Simulation summary

Compound  Symmetry  System  Method  Result
Sc2O2S  P-3m1  -4.5% uniaxial strain along [0001], other dimensions held  PET-OMat-S+D3(BJ) (machine-learned potential)  energy relative to the unstrained cell 20.78 meV/atom; uniaxial stress, positive in tension -11.65 GPa
lithium oxide Li2O  #136  (110) biaxial strain, ε_∥ = -3.6%, ε_⊥ = 0  GGA-PBEsol  energy relative to the unstrained cell 18.94 meV/atom; mean in-plane stress, positive in tension -8.907 GPa
ordered ZnS0.5Te0.5  #160  under biaxial strain of +1% in the (10-10) plane  GGA-PBEsol  energy relative to the unstrained cell 1.139 meV/atom; mean in-plane stress, positive in tension 1.090 GPa
La6Sb3Se2S  C2/m  -3% uniaxial strain along [010]  CHGNet 0.3.0 (machine-learned potential)  energy relative to the unstrained cell 7.924 meV/atom; uniaxial stress, positive in tension -2.993 GPa
B19 TiPt  -  uniaxial strain ∥ [001]: +3%  PET-OMat-S (machine-learned potential)  energy relative to the unstrained cell 9.556 meV/atom; uniaxial stress, positive in tension 6.421 GPa
SnSi2  I-4m2  +2% biaxial strain in the (001) plane  r²SCAN  energy relative to the unstrained cell 7.708 meV/atom; mean in-plane stress, positive in tension 2.444 GPa
CsRbMg3SiAs4  #3  strained +3% in shear between [010] and [100]  r²SCAN  energy relative to the unstrained cell 2.153 meV/atom; shear stress 0.822 GPa
spinel CdAl2O4  -  strained +3% in shear between [110] and [001]  r²SCAN  energy relative to the unstrained cell 3.116 meV/atom; shear stress 3.176 GPa
chalcopyrite CuBS2  -  uniaxially strained by +4.5% along [001], zero transverse strain  PET-MAD-S 1.6+D3(BJ) (machine-learned potential)  energy relative to the unstrained cell 14.61 meV/atom; uniaxial stress, positive in tension 7.199 GPa
MgAs2O6  #162  uniaxial strain ∥ [11-20]: -1.6%  GGA-PBEsol  energy relative to the unstrained cell 2.398 meV/atom; uniaxial stress, positive in tension -4.767 GPa
OsGa3  P42/mnm  -1.2% biaxial strain in the (001) plane  GGA-PBEsol  energy relative to the unstrained cell 3.741 meV/atom; mean in-plane stress, positive in tension -2.883 GPa
B-Ta2O5  -  under biaxial strain of -1% in the (001) plane  PET-OMAD-S (machine-learned potential)  energy relative to the unstrained cell 1.913 meV/atom; mean in-plane stress, positive in tension -2.620 GPa